Simulation summary

We ran LDA on Cd-substituted wurtzite ZnO (25% cation-site substitution) ((0001) film at +2% biaxial strain, one quasi-random Zn36Cd12O48 cell, lowest unconstrained path found for polarization reversal in 48 formula units) (remark: not checked against measurements) and found that its switching barrier is 50.5 meV per formula unit. When an O atom (bonded to 2 Ga and 1 Zn; 3.96 Å from the defect) at interstitial H (charge +1; as a hydroxyl; nearest metals Zn at 2.4 Å, Ga at 2.4 Å, Zn at 2.4 Å, Ga at 2.6 Å and Zn at 3.0 Å) in amorphous gallium zinc oxide with an atomic Ga:Zn ratio of 1:1 is calculated with r²SCAN (remark: such values missed their lab check; a learned potential made the glass), the quadrupole coupling C_Q of ¹⁷O is 4.66 MHz and the field-gradient asymmetry η is 0.47. We ran GGA-PBEsol on the band of the O-H stretch of weakly hydrogen-bonded OH bonded to Ga and In (one mode per cell) at the reacting site before the step O-Si(SiCl3)Cl2* + H2O → O-Si(SiCl3)Cl(OH)* + HCl (earlier: Si2Cl6 binds at O-H and loses Cl as HCl; SiCl3 = trichlorosilyl) on amorphous InGaZnO4 with 6.9 OH per nm² (1.2 nm² cell) (remark: not checked against measurements; one small patch, and a learned potential made the glass) and found that its infrared intensity (per cell, field normal to the surface) is 42 km/mol. When Si on Al's site next to interstitial N in wurtzite AlN (space group P63mc) (charge +1, spin 1/2, about Cs symmetry, nucleus: N with 1 N at 1.35 Å, 1 Si at 1.70 Å and 3 Al at 2.17 to 2.24 Å, part of the defect and with the most spin) is calculated with HSE06, the principal ¹⁴N hyperfine value (smallest in size) is -9.09 MHz, the principal ¹⁴N hyperfine value (middle in size) is -9.75 MHz, the principal ¹⁴N hyperfine value (largest in size) is 67.3 MHz and the core-polarization part of the isotropic ¹⁴N hyperfine coupling is -25.1 MHz.